Computed values

Formula & Symmetry & Case & Method & Result \\
\hline
MnCo & R-3m & - & DFT-PBE & lattice constant a 2.452 Å; lattice constant c 12.12 Å; density 8.989 g/cm³; mean distance to the nearest neighbour 2.452 Å; shortest distance from Co to its first shell of neighbours 2.452 Å; longest distance from Co to its first shell of neighbours 2.466 Å \\
Al$_3$GaN$_4$ & P3m1, trigonal & at 1.5 GPa & DFT-PBE & lattice constant a 3.142 Å; lattice constant c 20.26 Å; density 3.962 g/cm³; mean distance to the nearest neighbour 1.909 Å; shortest distance from Al to its first shell of neighbours 1.904 Å; longest distance from Al to its first shell of neighbours 1.908 Å \\
V$_3$Co$_2$NiSi$_3$ & P3m1, trigonal & +1.6% uniaxial deformation along [1-100] & DFT-PBE & lattice constant a 3.868 Å; lattice constant c 9.599 Å; density 5.579 g/cm³; mean distance to the nearest neighbour 2.337 Å; shortest distance from Ni to its first shell of neighbours 2.339 Å; longest distance from Ni to its first shell of neighbours 2.570 Å \\
Cd2STe & P3m1 & +3% biaxial strain in the (0001) plane & DFT-PBEsol & lattice constant a 4.468 Å; lattice constant c 6.944 Å; density 5.319 g/cm³; mean distance to the nearest neighbour 2.617 Å; shortest distance from Cd to its first shell of neighbours 2.525 Å; longest distance from Cd to its first shell of neighbours 2.814 Å \\